When La_Ca in orthorhombic CaF₃K (Pnma, #62) is calculated with r2SCAN with HSE06 band edges, the photoluminescence linewidth at 300 K for recombination of a valence-band hole with the defect in charge state 0 is 0.78 eV.

When V_Ga in monoclinic Ba₂Ga₂MgP₄ (C2/m, #12) is calculated with r2SCAN with HSE06 band edges (remark: further charges may be stable), the transition level (+1/-1) above E_v is 0.30 eV, the transition level (+1/-1) below E_c is 0.61 eV, the transition level (-1/-3) above E_v is 0.89 eV and the transition level (-1/-3) below E_c is 0.02 eV.

We ran r2SCAN on the (100) surface of SrPt2S4 (P21/m) (ending in S over S and 2 Pt, from the bulk band edges) and found that its EA is 4.66 eV.

We ran r2SCAN+rVV10 with HSE06 band edges on N_Se in orthorhombic InLiMg₂Se₄ (Pmn2₁, #31) (site 2a at 0 0.83 0.12, in the growth that favours it most) and found that its energy of formation for net charge +3 with the electron chemical potential at the VBM is 2.79 eV, its energy of formation for net charge +2 with the electron chemical potential at the VBM is 2.96 eV, its energy of formation for net charge 0 with the electron chemical potential at the VBM is 2.97 eV and its energy of formation for net charge -1 with the electron chemical potential at the VBM is 3.91 eV.

We ran r2SCAN with HSE06 band edges on Ti_Nb in rhombohedral Ba₄Nb₂O₁₂Te (R3m, #160) (site 3a at 0 0 0.29) and found that its number of unpaired spins in charge state +1 is 0.00, its number of unpaired spins in charge state 0 is 1 and its number of unpaired spins in charge state -1 is 0.00.

We ran r2SCAN on the trigonal Al₂EuGe₂ (101̄0) surface (P3̄m1, #164) (terminated by AlGe over AlGe) and found that its work function Φ is 5.05 eV.

We ran r2SCAN with HSE06 band edges on Ga vacancy in GaAl3P4 (P-43m) (remark: further charges may be stable) and found that its triple acceptor level (-2/-3) above E_v is 1.74 eV and its triple acceptor level (-2/-3) below E_c is 0.58 eV.

We ran r2SCAN+rVV10 with HSE06 band edges on Zn vacancy in BaZnSnS4 (Fdd2) (site 16b at 0.07 0.13 0.21, in the growth that favours it most) (remark: further charges may be stable) and found that its formation energy with the Fermi level at midgap is 1.45 eV.

We ran r2SCAN on the rhombohedral Fe₆Ge₄Li (0001) surface (R3̄m, #166) (terminated by 3 Fe over Ge) and found that its work function Φ is 4.64 eV.

When Hᵢ in hexagonal Cl₄ErH₂Pr (P6̄m2, #187) (in equilibrium with the phases into which the crystal would decompose) is calculated with r2SCAN+rVV10 with HSE06 band edges, the formation energy with the Fermi level at midgap is 1.62 eV.

We ran r2SCAN with HSE06 band edges on Pr_Sr in monoclinic Al₂P₄Sr₃ (C2/c, #15) (site 4e at 0 0.1 0.25, in the growth that favours it most) (remark: further charges may be stable) and found that its formation energy with the Fermi level at midgap is 0.26 eV.

When N_O in rhombohedral IrO₆Y₃ (R3̄, #148) (site 18f at 0.03 0.2 0.89, in the growth that favours it most) is calculated with r2SCAN with HSE06 band edges (remark: further charges may be stable), the energy of formation for net charge 0 with the electron chemical potential at the VBM is 3.57 eV and the energy of formation for net charge -1 with the electron chemical potential at the VBM is 4.51 eV.

We ran r2SCAN with HSE06 band edges on Ge vacancy in type-II clathrate Ge (Fd-3m) (site 8a at 0.12 0.12 0.12) (remark: In silicon so small a cell misses the pairing of the vacancy's bonds, so +1 comes out stable, which it isn't, and in r2SCAN the levels were 0.4 eV off) and found that its zero-phonon line for electron capture in charge state +1 is 0.92 eV, its lattice reorganization energy λ (e⁻ capture, initial q = +1) is 0.29 eV, its average vibrational quantum for electron capture by a centre of charge +1 is 11 meV, its Huang–Rhys factor (lower bound) for electron capture in the +1 charge state is 25.7, its classical CC-diagram barrier to nonradiative electron trapping by a defect of charge +1 is 0.34 eV and its emission maximum assuming radiative electron capture by a center of charge +1 is 0.63 eV.

When the tetragonal B₂CRh₂Sm (0 0 1) surface (I4/mmm, #139) (terminated by SmC over B) is calculated with r2SCAN, the work function Φ is 3.40 eV.

We ran r2SCAN+rVV10 with HSE06 band edges on V_C in triclinic C₁₄H₁₃N₅O₅ (P1̄, #2) (site 2i at 0.16 0.5 0.23, in equilibrium with the phases into which the crystal would decompose) (remark: Its formation energy is below zero at every Fermi level, so either the crystal takes up this defect in bulk, or a competing phase that would limit it isn't listed) and found that its formation energy with the Fermi level at midgap is -0.24 eV.

We ran r2SCAN with HSE06 band edges on F_O in orthorhombic CaLu₂O₄ (Pnma, #62) (site 4c at 0.49 0.25 0.29, in the growth that favours it most) (remark: further charges may be stable) and found that its formation energy with the Fermi level at midgap is -1.12 eV.

When Taᵢ in orthorhombic O₇TaY₃ (C222₁, #20) is calculated with DD-RSH-CAM, the transition level (+5/+4) above E_v is 4.22 eV, the transition level (+5/+4) below E_c is 2.29 eV, the transition level (+1/-1) above E_v is 4.76 eV and the transition level (+1/-1) below E_c is 1.74 eV.

When SrMg3TiN4 (I41/a) is calculated with r2SCAN with HSE06 band edges, the p-type doping limit above the VBM is 1.04 eV and the depth of the n-type pinning level below E_C is 0.42 eV.

We ran HSE06 on V_O in δ-O₃W (site 2i at 0.22 0.03 1.01) (remark: further charges may be stable) and found that its double donor level (+2/+1) above E_v is 2.93 eV, its double donor level (+2/+1) below E_c is 0.04 eV, its donor level (+1/0) above E_v is 2.97 eV and its donor level (+1/0) below E_c is 0.00 eV.

When the alpha-Ga (1 0 0) surface (terminated by Ga over Ga) is calculated with r2SCAN, the surface formation energy is 0.60 J/m². In the lab, Ga (Cmce) shows a mean surface energy of 0.767 J/m² (283 to 293 K).

When Al on Hf's site next to Zr on Hf's site in HfO2 (Pca21) is calculated with PBE0, the donor level (+1/0) above E_v is 0.86 eV and the acceptor level (0/-1) above E_v is 1.39 eV.

When Mg_Cu in trigonal CaCu₂S₂ (P3̄m1, #164) is calculated with HSE06, the donor level (+1/0) above E_v is 2.40 eV and the donor level (+1/0) below E_c is 0.02 eV.

We ran r2SCAN with HSE06 band edges on V_Rb in hexagonal F₃MgRb (P6₃/mmc, #194) (site 4f at 1/3 2/3 0.1) (remark: further charges may be stable) and found that its zero-phonon line for electron capture in charge state 0 is 6.68 eV, its lattice reorganization energy λ (e⁻ capture, initial q = 0) is 2.46 eV, its average vibrational quantum for electron capture by a centre of charge 0 is 57 meV, its Huang–Rhys factor (lower bound) for electron capture in the 0 charge state is 43.2, its classical CC-diagram barrier to nonradiative electron trapping by a defect of charge 0 is 1.81 eV and its emission maximum assuming radiative electron capture by a center of charge 0 is 4.22 eV.

We ran r2SCAN on a random solid solution of YMg₀.₂₃₃Au₀.₇₆₇ (Pm3̄m, #221) and found that its alloy formation energy relative to the end members is -7.7 meV per atom, its symmetric Margules parameter W is -0.086 eV per shared site, its density ρ is 8.55 g cm⁻³ and its relative volume of mixing ΔV_mix/V_Vegard is -1.0 %.

When a random solid solution of (La₀.₆₅Bi₀.₃₅)₂Sn₂O₇ (Fd3̄m, #227) is calculated with r2SCAN (remark: The cell didn't keep the structure that is given, since the atoms of one kind of site moved 0.21 Å together, so its values are those of a distorted form), the alloy formation energy relative to the end members is -8.5 meV per atom, the symmetric Margules parameter W is -0.206 eV per shared site, the density ρ is 7.30 g cm⁻³ and the relative volume of mixing ΔV_mix/V_Vegard is 0.7 %.

We ran HSE06 on the orthorhombic GaHo₃O₆ (1 0 0) surface (Cmc2₁, #36) (terminated by a half layer of O over Ho, a half layer of O and HoGaO₂, from the bulk band edges) (remark: 4f levels left out) and found that its EA is 1.33 eV.

We ran r2SCAN+U on pyrochlore Lu₂O₇V₂ (Fd3̄m, #227) and found that its enthalpy of formation is -3.18 eV/atom.

When C_O in monoclinic O₅V₂ (Cc, #9) (site 4a at 0.39 0.24 0.61) is calculated with r2SCAN with HSE06 band edges (remark: further charges may be stable), the photoluminescence linewidth at 300 K for recombination of a valence-band hole with the defect in charge state +3 is 0.73 eV.

When the Ge_Zr–Fᵢ pair in m-O₂Zr is calculated with HSE06 (remark: Ge_Zr–F_i can rearrange into a lower defect), the metastable donor level (+1/0) above E_v is 0.24 eV, the metastable donor level (+1/0) below E_c is 4.97 eV, the metastable double acceptor level (-1/-2) above E_v is 4.22 eV, the metastable double acceptor level (-1/-2) below E_c is 0.99 eV, the metastable triple acceptor level (-2/-3) above E_v is 3.47 eV and the metastable triple acceptor level (-2/-3) below E_c is 1.73 eV.

We ran r2SCAN+rVV10 with HSE06 band edges on P_Si in chalcopyrite CdSb₂Si (in the growth that favours it most) (remark: further charges may be stable) and found that its formation energy with the Fermi level at midgap is 1.28 eV.

We ran r2SCAN+U on a random solid solution of V₀.₁₂₅Ti₀.₈₇₅O₂ (P4₂/mnm, #136) (remark: The cell didn't keep the structure that is given, since the atoms of one kind of site moved 0.10 Å together, so its values are those of a distorted form) and found that its alloy formation energy relative to the end members is 4.7 meV per atom, its symmetric Margules parameter W is 0.128 eV per shared site, its total spin moment per atom is 0.04 μB per atom, its density ρ is 4.28 g cm⁻³ and its relative volume of mixing ΔV_mix/V_Vegard is 0.0 %.

When V_O in monoclinic La₃NOS₂ (C2/m, #12) is calculated with DD-RSH-CAM (remark: further charges may be stable), the double donor level (+2/+1) above E_v is 2.27 eV and the double donor level (+2/+1) below E_c is 1.15 eV.